DFT results

Task: estimate the transition-state theory with Eckart tunneling on ωB97M-V//ωB97X-D3(BJ) result for the gas-phase reaction MoCl5 + Si(NH2)(OSiH3)3 → Mo(NH2)Cl4 + SiCl(OSiH3)3 (second reactant: a molecular model of an amino group on oxide; surface modeled: silicon oxynitride) (remark: not checked against measurements; overstated, as the saddle lies below the reactants).
Answer: log10 of the reaction probability per collision (100 °C, high-pressure limit) -8.3, log10 of the reaction probability per collision (200 °C, high-pressure limit) -8.3, log10 of the reaction probability per collision (300 °C, high-pressure limit) -8.2 and log10 of the reaction probability per collision (400 °C, high-pressure limit) -8.1

Task: estimate the transition-state theory with Eckart tunneling on ωB97M-V//ωB97X-D3(BJ) result for the BCl2 + SiCl4 abstraction channel of the gas-phase BCl3 + SiCl3 reaction.
Answer: log10 of the reaction probability per collision (100 °C, high-pressure limit) -14.3, log10 of the reaction probability per collision (200 °C, high-pressure limit) -12.4, log10 of the reaction probability per collision (300 °C, high-pressure limit) -11.1 and log10 of the reaction probability per collision (400 °C, high-pressure limit) -10.2